We ran r2SCAN+rVV10 on antipolar orthorhombic (Pbca) Hf0.5Zr0.5O2 with Ce on 12.5% of the cation sites (clamped to the polar phase's (001) plane at +2% biaxial strain, in its own lowest orientation, one quasi-random Hf14Zr14Ce4O64 cell) and found that its mean Bader charge of Ce is 2.41 e, its mean Bader charge of Hf is 2.73 e, its mean Bader charge of Zr is 2.69 e and its mean Bader charge of O is -1.34 e.
We ran PBEsol ΔSCF on r2SCAN geometries on a W atom (bonded to 1 O at 1.99 Å and 10 W at 2.64 to 3.28 Å; 2.3 Å from the defect's centre; in the electrode's outer plane) at an O vacancy (1.8 Å into the monoclinic HfO2(010) from the electrode's outer plane) in a stack of W(110)/m-HfO$_{2}$(010)/W(110) stack with 5.6 extra O atoms per nm² (remark: atoms' shifts narrowly missed their lab check; one small model of the interface) and found that its core-level W 4f binding-energy shift (relative to the same atom without the defect) is -0.28 eV, its initial-state part of the W 4f shift (relative to the same atom without the defect) is -0.22 eV and its final-state (screening) part of the W 4f shift (relative to the same atom without the defect) is -0.06 eV.
We ran HSE06 ΔSCF on r2SCAN+rVV10 geometries on a C atom (bonded to 2 H, C and Zn, and to Hf of the surface) of intact adsorbed ZnEt2 on fluorinated monoclinic HfO2(001), with 7.6 bridging F per nm² (coverage 0.95 per nm²) (remark: not checked against measurements; one of several forms of this termination; the surface is metastable, as it has a lower form) and found that its core-level C 1s binding-energy shift (relative to C bonded to 2 H, C and Zn in gaseous ZnEt2) is -0.11 eV.
When an O atom (neighbours Zn at 1.97 Å (which has 4 O), In at 2.20 Å (3 O), In at 2.23 Å (6 O), In at 2.41 Å (6 O); 2.62 Å from the defect) at an O vacancy (charge 0; the missing O was bonded to 1 In and 2 Zn; nearest metals In at 1.3 Å, Zn at 1.7 Å, Zn at 2.7 Å, Zn at 2.8 Å and Zn at 3.2 Å) in a-In–Ga–Zn–O with cation ratio In:Ga:Zn = 5:1:6 (broadened by 1 eV, energy scale aligned to the experimental peak of ZnO) is calculated with r2SCAN with a full core hole (remark: not checked against measurements; a learned potential made the glass; includes a lasting rearrangement of the glass), the peak cross-section of the O K-edge absorption (1st of 2 peaks) is 1.27 Mb and the peak cross-section of the O K-edge absorption (2nd of 2 peaks) is 0.77 Mb.
When Nb on Sc's site in ScAl7N8 in Cm (an ordered alloy, with the pure elements as reservoirs) is calculated with rev-vdW-DF2 with HSE06 band edges (remark: not checked against measurements), the formation energy with Fermi level in mid gap is 2.40 eV and the most stable charge with Fermi level in mid gap is 2 e.
We ran RPBE on r2SCAN+rVV10 geometries on one Ca atom on free-standing monolayer 1H-WSe2 with two neighbouring empty Se columns (remark: the same calculation in r2SCAN+rVV10 missed its lab check) and found that its binding energy (at its deepest site, against the free atom, positive if bound) is 2.74 eV and its energy relative to an adatom on the pristine sheet (at its deepest site) is -2.68 eV.
When the reaction CH2CHCH2* → CH2CHCH* + H* on Al/Rh-terminated RhAl(110) precovered with 5.9 AlCl per nm² (1.01 nm² cell) is calculated with r2SCAN+rVV10//rev-vdW-DF2 (remark: the same calculation in rev-vdW-DF2 missed its lab check on clean surfaces' barriers; an adsorbed state may be short-lived; a lower path, on which other bonds change too, may exist; only an estimate, as no saddle converged), the activation barrier from the adsorbed reactant is 1.61 eV and the reverse activation barrier from the separately adsorbed products is 0.76 eV.
When one W adatom on strained Pt(111) (ε$_{xx}$ = ε$_{yy}$ = +1.5%) is calculated with PBEsol (remark: not checked against measurements), the hopping diffusion barrier in the easiest direction is 0.545 eV and the barrier for exchange with a surface atom is 0.830 eV.
When the gas-phase dissociative electron attachment e⁻ + In(NH2)(NHtBu)2 → In(NH2)(NHtBu) + NHtBu⁻ is calculated with r2SCAN-D4//ωB97X-D3(BJ) (remark: not checked against measurements), the thermochemical threshold energy at 0 K is 1.86 eV.
We ran PBEsol on HSE06 geometries on the hydrogen-magnesium pair (H$_\text{i}$–Mg$_\text{B}$) in h-boron nitride (at the measured lattice, charge +1, spin 1/2, about C1 symmetry, nucleus: Mg with 4 N at 1.96 to 2.12 Å and 1 H at 2.12 Å, part of the defect, 2.0 Å from the atom with the most spin) and found that its quadrupole coupling eQVzz/h of ²⁵Mg is -10.4 MHz and its net spin on the atom (in its Voronoi cell) is 0.004 electrons.
When a Ga atom (bonded to 4 O; 3.29 Å from the defect) at an O vacancy holding two H (charge +2; as one H on metal and a hydroxyl; the missing O was bonded to 2 Ga and 1 Zn; nearest metals Ga at 1.7 Å, Zn at 2.0 Å, Ga at 2.5 Å, Zn at 2.9 Å and Ga at 3.1 Å) in amorphous gallium-zinc oxide (2:1 Ga:Zn) is calculated with r2SCAN (remark: not checked against measurements; a learned potential made the glass; includes a lasting rearrangement of the glass; without the cell's charged background, about 0.2 eV higher per unit of positive charge; with the core hole its sign may differ), the initial-state Ga 1s binding-energy shift (relative to its element's mean in the defect-free film) is 0.53 eV and the initial-state Ga 1s binding-energy shift (relative to the same atom without the defect) is 0.15 eV.
We ran r2SCAN+rVV10 on r2SCAN geometries on (111) cleavage with Zr replacing Rh atoms at the fracture plane in rhodium in No. 225 (1 Zr per 4 primitive in-plane unit cells (planar density 4.0 × 10¹⁴ cm⁻²), electrically neutral cell, fracture plane between layers initially 2.19 Å apart) (remark: not checked against measurements; r2SCAN probably overstates the clean faces' magnetism) and found that its relaxed work of separation (both faces together) is 5.20 J/m².
We ran PBEsol on rescaled r2SCAN geometries on a free-standing 1.13 nm thick (11-20) film of MoP in P-6m2 (7 atomic layers, with 5.6 N atoms/nm² adsorbed in an ordered layer on the top face) (remark: functionals differ widely on its moments) and found that its density of states at the Fermi level (per atom of the conductor) is 0.709 states/(eV atom).
We ran harmonic transition-state theory on r2SCAN+rVV10//rev-vdW-DF2 on the reaction of adsorbed Si$_{3}$H$_{8}$ with adsorbed bromine to form adsorbed SiH$_{3}$SiH$_{2}$SiH$_{2}$ and adsorbed HBr on Si/Ti-terminated C54-TiSi$_{2}$(131), with cell axes ordered a < b < c (remark: the same calculation in rev-vdW-DF2 missed its lab check on barriers; the saddle has no imaginary mode on a rigid slab; close to its periodic image, so may depend on the cell's size) and found that its log10 of the forward rate constant in s⁻¹ (200 °C, per site at unit coverages) is -10.4, its log10 of the forward rate constant in s⁻¹ (300 °C, per site at unit coverages) is -6.3 and its log10 of the forward rate constant in s⁻¹ (400 °C, per site at unit coverages) is -3.4.
We ran r2SCAN on La_Si near the interface of SiO$_{2}$ with the polar (0001) and (000-1) faces of 4H-SiC (C-coordinated site (CN = 4) in 4H-SiC, d = 0.9 Å from interface 2, (000$\bar{1}$) C face in contact with SiO$_{2}$) (remark: one site in one model; includes a wider rearrangement of the stack; not converged with the cell's size) and found that its effective correlation energy U (charge -1) is 1.27 eV.
When an In atom (bonded to 5 O; 3.45 Å from the defect) at interstitial H (charge -1; as a hydroxyl; nearest metals In at 2.6 Å, In at 2.6 Å, In at 2.7 Å, In at 2.8 Å and In at 3.1 Å) in amorphous In-Ga-Zn oxide (In:Ga:Zn = 10:1:1) is calculated with LAK on r2SCAN geometries (remark: such values missed their lab check, which had only other elements; a learned potential made the glass; it may ionize in a larger cell; metals trap two of the electrons, and in HSE06 such forms are almost never as stable as charge +1), the quadrupole coupling C_Q of ¹¹⁵In is 243 MHz.
When a freestanding ZnO thin film with (0001) orientation and 6 cation layers derived from the wurtzite structure (P63mc) (NH$_{2}$⁻/H⁺ adsorbed on the positive/negative polar surface, 1 of each per 2×2 supercell of area 36 Å²) is calculated with r2SCAN+rVV10 (remark: not checked against measurements), the spacing between cation layers 1 and 2 (counted from the polarization's positive face) is 2.491 Å, the spacing between cation layers 2 and 3 (counted from the polarization's positive face) is 2.548 Å, the spacing between cation layers 3 and 4 (counted from the polarization's positive face) is 2.542 Å, the spacing between cation layers 4 and 5 (counted from the polarization's positive face) is 2.545 Å and the spacing between cation layers 5 and 6 (counted from the polarization's positive face) is 2.552 Å.
When tantalum-site potassium (KTa) in ditantalum nitride in No. 162 is calculated with RPBE on r2SCAN geometries (remark: not checked against measurements), the solution energy (against bulk K and bulk Ta) is 5.44 eV.
We ran HSE06 on rhenium at a substitutional site (ReC) in carbon in No. 227 (total spin moment of 2 μB in the +1 charge state and 1 μB in the 0 charge state) (remark: such energies were too low in their lab check) and found that its vertical emission energy if radiative (electron capture at charge +1) is 3.71 eV, its vertical photoionization energy (electron release from charge 0) is 3.78 eV, its vertical emission energy if radiative (hole capture at charge 0) is 1.51 eV and its vertical photoionization energy (hole release from charge +1) is 1.59 eV.
We ran HSE06 on r2SCAN geometries on a Ga atom (with a share of the trapped electrons; neighbours O at 1.89, 1.98 and 2.02 Å; nearest metal Ga at 2.52 Å; 1.69 Å from the defect) at an O vacancy (charge 0; the missing O was bonded to 3 Ga; nearest metals Ga at 1.4 Å, Ga at 1.7 Å, Ga at 2.3 Å, Ga at 3.3 Å and Ga at 3.4 Å) in glassy Ga$_{2}$O$_{3}$ (remark: such values missed their lab check; a learned potential made the glass; includes a lasting rearrangement of the glass; the sign means little, as η is near 1) and found that its quadrupole coupling C_Q of ⁷¹Ga is -18.3 MHz and its field-gradient asymmetry η is 0.99.
We ran RPBE on r2SCAN geometries on one impact of a neutral 5 eV Cl atom on clean (100) surface of TiN (incident along the normal, aimed at a point 0.1 Å from the highest Ti atom, on a line that passes 0.10 Å from Ti 0.2 Å below the top and 0.10 Å from N 2.2 Å below the top, slab at 0 K) (remark: not checked against measurements; one trajectory, not a mean) and found that its lasting energy change (of the relaxed slab holding the Cl and whatever left it, at rest, over the untouched slab and the free projectile) is -3.57 eV.
We ran optB88-vdW//rev-vdW-DF2 on AlH(CH$_{3}$)$_{2}$ on Al/Sc-terminated Al$_{3}$Sc(111) in the presence of preadsorbed CH$_{3}$ (8.6 × 10¹⁴ cm⁻²) (1.16 nm² surface supercell) (remark: a rough estimate, and no saddle; the path's top lies elsewhere) and found that its energy to press the molecule through the layer, relative to the gas is 0.50 eV.
We ran r2SCAN on Ca impurity in AlOs in No. 221 (chemical potentials bounded by the elemental phases or spontaneous vacancy formation, competing compounds not considered) (remark: this method missed its lab check; this route is in doubt) and found that its equilibrium activation energy of diffusion by Os vacancies, from its most stable site (Os-rich) is 3.92 eV, its equilibrium activation energy of diffusion by Al vacancies, from its most stable site (Os-rich) is 6.71 eV, its equilibrium activation energy of diffusion by Os vacancies, from its most stable site (Al-rich) is 3.04 eV and its equilibrium activation energy of diffusion by Al vacancies, from its most stable site (Al-rich) is 9.36 eV.
When the second transition state in the aqueous cleavage of the Si-O bond of Si(CH3)2(OH)-OSiH3 (a cluster model of a low-k organosilicate) by HF with HCl (3 further explicit waters, etchant at 1 mol/L, its parts already together, associative path; at this point: H transfer) is calculated with ωB97M-V/SMD//B3LYP-D4, the Si-O Wiberg bond order (bond to the leaving group) is 0.57, the intrinsic atomic orbital charge on the central Si is 1.71 e and the intrinsic atomic orbital charge on the leaving O is -0.86 e.